Simulation summary

| Compound | Symmetry | Theory | Remark | CuSeO4–CuSO4 mixing energy (Cmcm endmembers as reference) [meV/atom] |
|---|---|---|---|---|
| orthorhombic Cu2SeSO8 | Amm2, No. 38 | PBE+U | doubtful: it includes the strain energy of another functional's geometry | 4.832 |